DFT results

monoclinic Nb1 O8 Sc1 Ta1 Y1 [P2]
functional: MACE-MPA-0 (machine-learned potential)
θD from elastic constants: 416.1 K

hexagonal Cs1 I3 V1 [P63/mmc]
functional: HSE12
remark: not the ground state
net spin moment: 0.6 μ_B/atom